Computed values

r²SCAN run on SrRuO3 (C2221) finished: magnetic moment = 0.00 μB per atom [observed: SrRuO3 (orthorhombic): saturation moment per atom 0.28 μB (low temperature)]
r²SCAN run on Ge3Mn3O15Sr4 (#176) finished: magnetic moment = 0.44 μB per atom